Simulation summary

DFT (r2SCAN) predicts that the (110) surface of WCu4Al3 [P4/mmm] (9.7 Å film) has a surface energy σ of 1.41 J/m2. SevenNet-l3i5+D3(BJ) (machine-learned potential) gives ordered In0.25Ga0.75Te0.5Se0.5 [Cm] a frequency of the lowest Γ-point optical mode (negative values denote imaginary frequencies) of 35.53 cm-1. DFT (LDA) gives Al2Ni2Co(001) [I4/mmm] (film thickness 7.2 Å) a DOS within ~0.2 eV of E_F of 0.654 states/eV per atom. hybrid DFT (HSE06) predicts that a neutral Nb-on-Si antisite (site 1 of 3) in Ta2NbSi3C6 [P3m1] (36-atom cell, from the pure elements) (remark: doubtful: it includes the strain energy of another functional's geometry) has a formation energy of 0.86 eV.